Calculated properties

Task: estimate the PET-OMat-S (machine-learned potential) result for NiCuZnAl(110) surface (space group F4̄3m) (thickness t = 6.1 Å).
Answer: specific surface energy 1.29 J/m²

Q: What does BEEF-vdW give for the (100) surface of Nb5GaSn2 (space group C2/c) (10.6 Å film) (remark: doubtful: it includes the strain energy of another functional's geometry)?
A: The specific surface energy is 1.96 J/m².

Task: estimate the r2SCAN result for substitutional palladium on the zinc site in kesterite CZGeS (space group I4̄) (1 out of 5).
Answer: substitution energy E_sub 2.03 eV

Q: What does r2SCAN give for plutonium diantimonide (space group Cmce)?
A: The calculated band-gap energy is 0.00 eV.

Task: estimate the LDA result for substitutional indium on the germanium site in SnGe₂As₄ (space group P4̄2m) (1 out of 8) (remark: doubtful: it includes the strain energy of another functional's geometry).
Answer: substitution energy E_sub 0.14 eV

Q: What does r2SCAN give for a neutral vacant titanium site in TiPt₆In (space group P4/mmm) (32 atoms/cell)?
A: The average outward relaxation of the first-neighbor shell around the defect is -0.006 Å and the largest displacement magnitude among host-lattice atoms is 0.031 Å.

Task: estimate the r²SCAN+rVV10 result for MgCu₂SnSe₄(110) surface (space group Pmn2₁) (thickness t = 10.6 Å).
Answer: conduction band minimum below the vacuum level 4.08 eV

Q: What does HSE06 give for a neutral Zr interstitial in LiZrMn2Se6 (space group P-3m1) (30-atom cell, from the pure elements) (remark: doubtful: it includes the strain energy of another functional's geometry)?
A: The energy of formation is -3.85 eV.